Formula & Symmetry & Case & Method & Remark & Lattice relaxation energy in charge state -1, starting from the relaxed structure of charge state -2 [eV] & Electron–phonon coupling strength (Huang–Rhys factor) in charge state -1, from the geometry of charge state -2 \\
\hline
rutile TiO2 & P42/mnm & Mg on Ti's site, net spin 1 μB at charge -1 and 0 μB at charge -2 & DFT-HSE06 & one charge is never the lowest (negative U); depends on the cell's size; from an extrapolated curve; such values missed their lab check & 1.29 & 39 \\